Simulation summary

HSE06 predicts that TiCu5Sb in P4/mmm has a ΔE_f of 0.2 eV atom⁻¹.
WC gives LaZn2P2 in I4/mmm (at the lattice parameters of LaCu2P2) an electronic DOS in a window of about ±0.2 eV centered on the Fermi energy of 0.341 states/eV per atom.
r²SCAN+D3(BJ)-ATM gives Cu2ZnGeTe4 in I-4 a V/N of 27 Å³ per atom.
rSCAN predicts that PdSi in P213 has an electronic DOS in a window of about ±0.2 eV centered on the Fermi energy of 0.311 states/eV per atom.
DD-r²SCANH+SOC gives Li2Ga2Se3Te in C2 (-1% biaxial strain in the (010) plane) a calculated energy gap of 3.3 eV.
PET-OMAD-S (machine-learned potential) predicts that ZnInAlSe3Te in P1 has a V/N of 27 Å³ per atom.
HISS+SOC predicts that Ta2Au in P4/nmm has a V/N of 18 Å³ per atom.
TM gives ScTaN2 in P63/mmc a ΔE_f of -1.8 eV atom⁻¹.
revTPSS predicts that T′-La2CuO4 in I4/mmm (-1% biaxial strain in the (001) plane) has an electronic DOS in a window of about ±0.2 eV centered on the Fermi energy of 0.107 states/eV per atom.
PBEsol predicts that C54 TiGe2 in Fddd (uniaxial strain ∥ [001]: -1.5%) has a frequency of the lowest Γ-point optical mode (negative values denote imaginary frequencies) of 92.85 cm-1.
PBEsol predicts that Rb2SrMgSb2 in P-4m2 has a frequency of the lowest Γ-point optical mode (negative values denote imaginary frequencies) of 52.09 cm-1.
r²SCAN predicts that MgScCuZn in F-43m has a ΔE_f of -0.3 eV atom⁻¹.
DD-r²SCANH predicts that Bi4O4TeS in Cmmm has a calculated smallest direct gap of 1.890 eV.
PBEsol gives YBiO2S in P3m1 a directionally averaged hole effective mass (harmonic mean) of 0.634 m_e, a VRH shear modulus G of 53.85 GPa, an isotropic Young's modulus in the Voigt–Reuss–Hill (VRH) scheme of 140.1 GPa, a C11 of 176.7 GPa and a C12 of 87.58 GPa.
PET-OMat-S (machine-learned potential) gives Mg2C3 in Pnnm a V/N of 13 Å³ per atom.
vdW-DF-cx gives InCu4Sn in F-43m an electronic DOS in a window of about ±0.2 eV centered on the Fermi energy of 0.234 states/eV per atom.